DFT results

When a Ti atom (bonded to 4 O, and to O of the surface) of intact adsorbed Ti(OiPr)4 on α-Al₂O₃ (0001) (hydroxylated, bridging OH: 15.3 nm⁻²) (adsorbate coverage of 0.73 per nm²) is calculated with r²SCAN ΔSCF on r²SCAN+rVV10 geometries (remark: not checked against measurements; less sure for a transition metal in a compound), the initial-state part of the Ti 2p3/2 shift (relative to Ti bonded to 4 O in gaseous Ti(OiPr)4) is 0.68 eV.